Calculated properties

Cu2AlGaSe4 (I-4) by DFT-LDA (remark: doubtful: it includes the strain energy of another functional's geometry) -> E_f -0.47 eV/atom
trigonal InAlNSb (P3m1, no. 156) by PET-OMat-S (machine-learned potential) -> E_f -0.01 eV/atom
trigonal IrGe4 (P3121, no. 152) by OFR2 (remark: doubtful: it includes the strain energy of another functional's geometry) -> E_f -0.16 eV/atom
triclinic InC4Se2F2 (P-1, no. 2) by SevenNet-l3i5 (machine-learned potential) (remark: doubtful: it includes the strain energy of another functional's geometry) -> E_f -0.28 eV/atom